Simulation summary

Q: What does HSE give for an adatom of In on free-standing monolayer 1T-SnSe2 (remark: depends on the cell's size; not checked against measurements)?
A: The binding energy of the free neutral atom to the sheet (positive if bound) is 2.26 eV.

Q: What does HSE give for an adatom of Cl on free-standing monolayer WS2 (2H) under 2% biaxial compression (remark: not checked against measurements)?
A: The binding energy of the free neutral atom to the sheet (positive if bound) is 0.49 eV.

Task: estimate the HSE result for a single W atom adsorbed on free-standing monolayer 2H-WSe2 under −2% biaxial strain (remark: the same atoms are lower as another defect; not checked against measurements).
Answer: binding energy of the free neutral atom to the sheet (positive if bound) 0.55 eV

Q: What does HSE give for a lone Ni adatom on free-standing phosphorene-like (puckered) monolayer SnSe (remark: the same atoms are lower as another defect; not checked against measurements)?
A: The binding energy of the free neutral atom to the sheet (positive if bound) is 2.33 eV.